| Formula | Symmetry | Method | Remark | Magnetic moment [μ_B/atom] |
|---|---|---|---|---|
| anatase-type tantalum oxide nitride | - | r2SCAN+rVV10 | - | 0.0 |
| monoclinic B2 Be5 F16 | C2, no. 5 | r²SCAN | - | 0.0 |
| GeF2 | P41212 | r2SCAN+rVV10 | - | 0.0 |
| UNi2Si2 | I4/mmm | PBE | - | 0.0 |
| Re2RuC | P-6m2 | r²SCAN | - | 0.0 |
| orthorhombic Ba1 Ra1 Se6 Ti2 | Pmn2_1, no. 31 | HSEsol | - | 0.0 |
| tetragonal Fe4 Ge2 Tm1 | P4_2/mnm, no. 136 | r²SCAN | 4f moments left out | 1.4 |
| hexagonal O3 Ti1 Zr2 | P-62m, no. 189 | r²SCAN | - | 0.0 |
| tetragonal Ba2 Cu6 S5 | P-4m2, no. 115 | r²SCAN | - | 0.0 |
| cubic Cr1 Mn1 O6 Sr2 | Fm-3m, no. 225 | r2SCAN+U | - | 0.1 |
| cubic Br6 Cs2 K1 Y1 | Fm-3m, no. 225 | r2SCAN+rVV10 | - | 0.0 |
| tetragonal ordered K0.5Li0.5TlO2 | I-42m, no. 121 | r²SCAN | - | 0.0 |
| cubic I1 Pt1 Sb1 | F-43m, no. 216 | r2SCAN+rVV10 | - | 0.0 |
| triclinic Fe1 K1 O6 Si2 | P1, no. 1 | r2SCAN+U | - | 0.0 |
| KBaBi | F-43m | PBE | - | 0.0 |
| Au6SeS3 | P2 | r2SCAN+D4 | - | 0.0 |
| orthorhombic Y(CO3)(OH)·H2O | Cmc2_1, no. 36 | r2SCAN+rVV10 | - | 0.0 |
| monoclinic Cr1 I4 Li2 | C2/m, no. 12 | r2SCAN+rVV10 | - | 0.0 |
| cubic Cs2 Ir1 O6 Rb1 | Fm-3m, no. 225 | r²SCAN | - | 0.0 |
| rhombohedral Cl6 Cs1 Lu1 Sr1 | R3, no. 146 | PBE | - | 0.0 |
| orthorhombic ordered K0.5Na0.5CdBi | Amm2, no. 38 | r²SCAN | - | 0.0 |
| triclinic Bi1 Cs5 O5 | P1, no. 1 | r²SCAN | - | 0.0 |
| tetragonal B1 Re1 Si1 | I4mm, no. 107 | r²SCAN | - | 0.0 |
| triclinic As1 Cl4 Tl1 | P-1, no. 2 | r2SCAN+rVV10 | - | 0.0 |